Calculated properties

WSc₆N₈(311) (space group Fm3̄m) was studied in r²SCAN, where its surface energy equals 2.05 J/m2.
Within HSE06, Tl₃₂BiO₅₆P₁₅ (space group P3m1) is found to have a calculated Eg (with SOC) of 2.17 eV.
BaB₄N₅H (space group Pnma) was studied in PBEsol, where its magnetic moment equals 0.00 μB per atom.
Within r²SCAN, SnCd₁₅Te₁₆ (space group I4̄3m) is found to have a crystallographic density Dx of 5.56 g cm⁻³ and a cohesive energy of 2.26 eV/atom.
Sb₃₂O₄₇Se (space group P1) was studied in r²SCANh, where its calculated Eg equals 2.93 eV.
Within r²SCAN, CuNb₁₆Ge₄C₈Se₈ (space group R3m) is found to have a crystallographic density Dx of 7.07 g cm⁻³, a ΔE vs. competing phases of 21 meV per atom, a cohesive energy of 6.23 eV/atom and a total density of states (TDOS) at EF of 0.30 per eV per atom.
Within PBEsol, Pt₄YRb (space group R3̄m) is found to have a crystallographic density Dx of 13.69 g cm⁻³, a ΔE vs. competing phases of 88 meV per atom and a total density of states (TDOS) at EF of 0.65 per eV per atom.
Sn₁₀In₁₂Mg₂PTe₂₃(011) (space group Imm2) was studied in r²SCAN+rVV10, where its surface energy equals 0.38 J/m2.
The (10-12) surface of SrPdAs (space group P63/mmc) was studied in r²SCAN (remark: on (10−12), next to Pd and Sr), where its DFT-r2SCAN energy of side-by-side H₂ dissociation products equals -0.32 eV.
Within the study of doping limits (r²SCAN+rVV10, against HSE06's band edges), K2Sn2O3 (space group I213) is found to have an EF − EV at the p-type doping limit of -1.18 eV and an n-type doping limit below the conduction band minimum of 0.13 eV.
Within r²SCAN, CoFe₄P₄ (space group Cm) is found to have a crystallographic density Dx of 5.92 g cm⁻³, a ΔE vs. competing phases of 130 meV per atom, a cohesive energy of 4.42 eV/atom and a total density of states (TDOS) at EF of 0.54 per eV per atom.
Within r²SCAN, Ga₄ZrLu (space group I4̄m2) is found to have a magnetic moment of 0.00 μB per atom.
Within r²SCAN+rVV10, Zn₅CaSr₃Na₂Si₅ (space group R3m) is found to have a magnetic moment of 0.00 μB per atom.
Within HSE06, ScAl4P5 (space group Cmc21) is found to have a calculated Eg of 2.42 eV.
The (11-1) surface of BiNb2SbO8 (space group P21) was studied in r²SCAN, where its surface energy equals 0.73 J/m2.
AuAlF8 (space group P21) was studied in r²SCAN+rVV10, where its ΔHf equals -2.13 eV/atom.